Simulation summary

When tetrakis(dimethylamido)hafnium adsorbed on a full inhibitor layer of trimethoxy(phenyl)silane (bound by SiPh(OMe)3 + H* → SiC8H11O2* + CH4O; 2.1 per nm²) on amorphous SiO₂ with 4.1 OH/nm² (1.45 nm² cell) is calculated with ωB97M-V//r²SCAN+rVV10 (remark: not checked against measurements; one patch of a glass that a learned potential made; the slab has a lower form), the molecular adsorption energy (negative if bound) is -0.94 eV. When the gas-phase dissociation AlBr3(OMe2) → AlBr3 + Me2O is calculated with PBE0-D3(BJ)//ωB97X-D3(BJ) (remark: not checked against measurements), the bond dissociation energy at 0 K is 1.30 eV. When a random distribution of Al on the Ti sublattice of Al₂Ti (Cmmm) (6.2 per 100 lattice sites, or 19% of the Ti sites) is calculated with GGA-PBEsol, the density is 3.45 g/cm³ and the volume change from the perfect crystal with as many sites (uncertain by 0.5 points or more) is 1.0 %. We ran r²SCAN+rVV10 on one Rh atom on free-standing pristine graphene sheet under 4% biaxial tension (remark: this method missed its lab check) and found that its binding energy (at its deepest site, against the free atom, positive if bound) is 1.82 eV, its energy relative to the free atom (at the transition state for passing through) is 4.73 eV, its energy relative to bulk Rh (at its deepest site) is 3.97 eV and its energy relative to bulk Rh (at the transition state for passing through) is 10.51 eV. When C replacing N (CN) in wurtzite aluminium nitride (neutral, 1 unpaired electron, 1e20 defects/cm³) is calculated with PBEsol (partly with r²SCAN force constants) + T-matrix and Boltzmann transport (remark: the same calculation in r2SCAN missed its lab check; leaves out scattering by the defect's spin or reorientation; from a small supercell, whose images affect the defect strongly; rough, as a distortion around the defect is nearly unstable; the force constants are rough; sensitive to a small gap between the defect's levels), the mean phonon-defect scattering rate (2 THz) is 860 ns⁻¹, the mean phonon-defect scattering rate (3 THz) is 190 ns⁻¹, the mean phonon-defect scattering rate (4 THz) is 120 ns⁻¹, the mean phonon-defect scattering rate (6 THz) is 72 ns⁻¹, the mean phonon-defect scattering rate (8 THz) is 76 ns⁻¹ and the mean phonon-defect scattering rate (12 THz) is 67 ns⁻¹. When the third intermediate in the aqueous cleavage of the Si-Ge bond of Si(OSiH3)3-GeH3 (a cluster model of SiGe under its native oxide) by F⁻ (3 further explicit waters, etchant at 1 mol/L, associative path; at this point: with the bond broken and a new group on the center) is calculated with B3LYP-D4/C-PCM, the Si-Ge distance (bond to the leaving group) is 4.269 Å, the Si-F distance (new bond) is 1.730 Å and the angle between the new bond and the bond to the leaving group is 136 degrees. When the reaction SiH2Cl* + H* → SiH2* + HCl(g) (elimination from an adsorbed fragment; the group's Cl leaves with the other site's H, and its Si atom bonds to that site) at two bonded surface atoms (Si-SiH2Cl and Si-H) on Si(110) surface with its remaining dangling bonds terminated by H (1.25 nm² cell) is calculated with r²SCAN+rVV10, the Cl-H distance at the transition state (a bond that the reaction forms) is 1.74 Å, the Si-Si distance at the transition state (a bond that the reaction forms) is 2.45 Å, the Si-Cl distance at the transition state (a bond that the reaction breaks) is 2.72 Å, the Si-H distance at the transition state (a bond that the reaction breaks) is 1.82 Å and the lower bound on the transition state's imaginary frequency is 630 cm-1. When rutile TiO2 with 3 Sc for Ti and 1 interstitial Sc in 16 formula units (lowest arrangement found, stress-free, space group P1, the ideal rutile cell's axes a ≤ b) is calculated with PBEsol on r²SCAN+rVV10 geometries (remark: not checked against measurements; the rutile cell can't hold a distortion that may lower it), the mean Born effective charge of O along a is -2.66 e, the mean Born effective charge of O along b is -2.63 e and the mean Born effective charge of O along c is -3.28 e. We ran ωB97M-V/SMD//B3LYP-D4 on the aqueous reaction H13FSi9 (SMILES F[Si]12[SiH2][SiH]3[SiH2][SiH]([SiH2][SiH]1[SiH2]3)[SiH2]2) + H2O → H15FOSi9 (SMILES O[Si]1(F)[SiH2][SiH]2[SiH2][SiH]([SiH3])[SiH2][SiH]1[SiH2]2) (undissociated molecules at 1 mol/L in pure water, no explicit solvent) (remark: checked against only a few measurements) and found that its Gibbs energy of reaction at 25 °C is -74.4 kJ/mol and its electronic energy of reaction is -98.8 kJ/mol. We ran rev-vdW-DF2 on CHCHC adsorbed on Mo(321) and found that its shortest bond from adsorbate C to surface Mo is 2.12 Å, its longest C-C bond length within the adsorbate is 1.45 Å and its C-H bond length within the adsorbate is 1.10 Å. We ran harmonic transition-state theory on rev-vdW-DF2 on the conversion of adsorbed CCCH₂O and adsorbed oxygen into adsorbed CCCHO and adsorbed OH on Cu(111) (remark: this method missed its lab check on barriers) and found that its log10 of the forward rate constant in s⁻¹ (200 °C, per site at unit coverages) is 5.9, its log10 of the forward rate constant in s⁻¹ (300 °C, per site at unit coverages) is 7.1, its log10 of the forward rate constant in s⁻¹ (400 °C, per site at unit coverages) is 7.9 and its log10 of the backward rate constant in s⁻¹ (300 °C, per site at unit coverages) is 2.3. When CH₃C(CH₃)N(a) → CH₃C(CH₂)N(a) + H(a) on the Si-terminated (111) face of NiSi₂ is calculated with RPBE//rev-vdW-DF2 (remark: not checked against measurements), the reaction energy (each species adsorbed separately) is 0.35 eV. When NbPtSi (Pnma) (r2SCAN structure, axes b < a < c) is calculated with GGA-PBEsol, the ballistic conductance per area (across the (001) plane) is 0.410 ×10¹⁵ S/m², the ballistic conductance per area (across the (100) plane) is 0.330 ×10¹⁵ S/m², the ballistic conductance per area (across the (010) plane) is 0.420 ×10¹⁵ S/m², the ballistic conductance per area (across the (110) plane) is 0.392 ×10¹⁵ S/m², the ballistic conductance per area (across the (101) plane) is 0.370 ×10¹⁵ S/m² and the ballistic conductance per area (across the (011) plane) is 0.399 ×10¹⁵ S/m². When an In atom (bonded to 5 O and 1 H; to 5 O without the defect; 2.18 Å from the defect) at interstitial H (charge -1; as H on metal; nearest metals In at 1.9 Å, In at 2.0 Å, In at 2.2 Å, Zn at 2.9 Å and In at 3.5 Å) in a-InGaZnO (In:Ga:Zn = 5:1:6) is calculated with HSE06 on r²SCAN geometries (remark: such values missed their lab check, which had only other elements; a learned potential made the glass; usually not the lowest form at this charge; includes a lasting rearrangement of the glass), the quadrupole coupling C_Q of ¹¹⁵In is -280 MHz. When the product complex of the gas-phase ligand exchange WF6 + BH3 → WHF5 + BH2F (singlet) is calculated with PBE0-D3(BJ)//ωB97X-D3(BJ) (remark: not checked against measurements), the enthalpy at 298 K relative to the separated reactants is -48.0 kJ/mol. We ran scalar-relativistic r²SCAN on an isolated pair of neutral Si and Re atoms (lowest electronic state found, spin-unrestricted) and found that its expectation value of S² (2 Å apart) is 3.87. We ran RPBE//r²SCAN+rVV10 on the etch step *WF2 + *F → WF3(g) (the W is an adatom, and takes F from the terrace) on W(110) with 0.9 F per nm² on its terrace (1.13 nm² cell) (remark: not checked against measurements; the open-shell product is less sure) and found that its reaction energy (to the separated products) is 4.03 eV and its desorption energy of the gaseous product is 4.17 eV. We ran GGA-PBEsol on amorphous Sc80Al20 (melt-quenched) (remark: a learned potential made the glass) and found that its density of states at the Fermi level is 1.4 states/(eV atom). When cyclo[C(CCH₃)CCCHCH]* + * → cyclo[C(CCH₂)CCCHCH]* + H* on NiSi(111) (Ni/Si-terminated) is calculated with optB88-vdW//rev-vdW-DF2 (remark: the same calculation in rev-vdW-DF2 missed its lab check), the activation barrier from the adsorbed reactant is 0.90 eV. We ran r²SCAN-D4//ωB97X-D3(BJ) on gaseous Co(NH2NH)(acac) (acac: acetylacetonate) (remark: a ground state's spin is unsure) and found that its energy of the doublet relative to the quartet is -23.3 kJ/mol. When perovskite-type SrTiO₃ co-doped on the Ti sublattice with 1 Mg and 2 Nb per 4 formula units (lowest arrangement found, stress-free, space group P1) is calculated with r²SCAN+rVV10 (remark: not checked against measurements), the calculated band gap is 2.25 eV. We ran B2GP-PLYP-D3(BJ)//ωB97X-D3(BJ) on dissociative electron attachment to gas-phase GeBr₃I yielding I⁻ and GeBr₃ (remark: not checked against measurements) and found that its thermochemical threshold energy at 0 K is -0.46 eV. We ran PBE0-D3(BJ)//ωB97X-D3(BJ) on the gas-phase dissociative ionization e⁻ + ZrF4(CO) → ZrF3(CO)⁺ + F + 2 e⁻ (remark: not checked against measurements) and found that its thermochemical threshold energy at 0 K is 13.48 eV. When Cl replacing O (ClO) in cubic cerium(IV) oxide (with the pure elements as reservoirs) is calculated with rev-vdW-DF2 with HSE06 band edges (remark: not checked against measurements), the formation energy with Fermi level in mid gap is 2.56 eV and the most stable charge with Fermi level in mid gap is 1 e. When gaseous Zr(SH) (name: (sulfanyl)zirconium) is calculated with binary-encounter-Bethe (BEB) theory on Hartree-Fock orbitals with an ωB97M-V threshold (remark: not checked against measurements; Hartree-Fock's electronic state may differ from DFT's; a ground state's spin is unsure), the total electron-impact ionization cross section at 8 eV is 0.567 Å², the total electron-impact ionization cross section at 10 eV is 1.63 Å², the total electron-impact ionization cross section at 12 eV is 3.10 Å², the total electron-impact ionization cross section at 15 eV is 5.06 Å², the total electron-impact ionization cross section at 20 eV is 7.46 Å² and the total electron-impact ionization cross section at 30 eV is 9.77 Å². When the ligand transfer F* + TiCl4 → Cl* + TiFCl3, which hands Cl to a top Al atom (originally bonded to 2 O and 2 F) on amorphous Al₂O₃ surface with an F coverage of 7.2 nm⁻² (1.11 nm² cell) is calculated with rev-vdW-DF2//r²SCAN+rVV10 (remark: r2SCAN+rVV10 missed its lab check on barriers; a higher saddle may lie on the way; a lower path may exist; much of the barrier may be the way back from a partly reacted state; one patch of a glass that a learned potential made; the surface is metastable, as it has a lower form), the activation barrier (from the adsorbed state) is 0.66 eV, the transition-state energy (relative to the separated reactants) is -0.04 eV, the reverse barrier (from the adsorbed products) is 0.67 eV and the overall barrier (largest rise from any state to a later one, desorption included) is 0.75 eV. When an O atom (bonded to 2 In and 2 Zn; 3.03 Å from the defect) at interstitial H (charge -1; as H on metal; nearest metals In at 1.8 Å, In at 2.5 Å, In at 2.9 Å, In at 3.2 Å and Zn at 3.3 Å) in a-InGaZnO (In:Ga:Zn = 2:1:3) is calculated with HSE06 on r²SCAN geometries (remark: such values missed their lab check; a learned potential made the glass; usually not the lowest form at this charge), the quadrupole coupling C_Q of ¹⁷O is 2.09 MHz. When the reaction Rh(acac)(CO)2* + O* → Rh(CO)2* + CH3C(O)2CHC(CH3)O* on Rh(211) (acac: acetylacetonate) is calculated with rev-vdW-DF2 (remark: this method missed its lab check), the activation barrier from the separately adsorbed reactants is 1.96 eV. We ran binary-encounter-Bethe (BEB) theory on Hartree-Fock orbitals with an ωB97M-V threshold on gaseous CClI (name: chloroiodomethylene) (remark: not checked against measurements) and found that its total electron-impact ionization cross section at 70 eV is 9.90 Å², its total electron-impact ionization cross section at 100 eV is 9.30 Å², its total electron-impact ionization cross section at 200 eV is 7.00 Å², its total electron-impact ionization cross section at 500 eV is 3.94 Å² and its total electron-impact ionization cross section at 1000 eV is 2.35 Å². We ran transition-state theory on r²SCAN+rVV10 on the reaction Mo(NtBu)2(NMe2)2 → Mo(NtBu)2(NMe2)* + NMe2* (Mo(NtBu)2(NMe2)2 = bis(tert-butylimido)bis(dimethylamido)molybdenum) at a full inhibitor layer of aniline (bound by aniline → C6H6N* + ½ H2; 4.5 per nm²), less one molecule per cell, on bare TiN(100) (1.78 nm² cell, gas at 10 Pa) (remark: not checked against measurements; a higher saddle may lie on the way; from a constrained structure, not a true saddle; other bonds change too; the inhibitors move aside, over an unknown barrier; with estimated vibrations) and found that its log10 of the net rate per site in s⁻¹, ignoring competing reactions (150 °C) is -33.7, its log10 of the net rate per site in s⁻¹, ignoring competing reactions (250 °C) is -28.7 and its log10 of the net rate per site in s⁻¹, ignoring competing reactions (350 °C) is -25.2. We ran r²SCAN on a Ga atom (bonded to 4 O; 3.85 Å from the defect) at interstitial H (charge +1; as a hydroxyl; nearest metals Zn at 2.3 Å, In at 2.5 Å, Zn at 2.8 Å, In at 2.9 Å and Zn at 3.1 Å) in a-InGaZnO₄ (cooling rate 270 K/ps) (remark: such values missed their lab check; a learned potential made the glass) and found that its quadrupole coupling C_Q of ⁷¹Ga is 12.7 MHz and its field-gradient asymmetry η is 0.81. When bulk SiGe (F-43m) in which In substitutes for 6.25% of the Si (N_In = 1.5×10²¹ cm⁻³) (ordered alloy, periodic array of neutral dopants, at the undoped r2SCAN lattice, no spin-orbit coupling) is calculated with r²SCAN (remark: the same calculation in HSE06 missed its lab check), the optical effective mass (undoped host with as many holes in rigid bands) is 0.347 m_e and the unscreened plasma energy (undoped host with as many holes in rigid bands) is 2.41 eV.